[HSE06] RhTiCoSe4 (Cm, monoclinic), (010) surface plane, slab thickness = 8.7 Å: magnetic moment = 0.29 μB per atom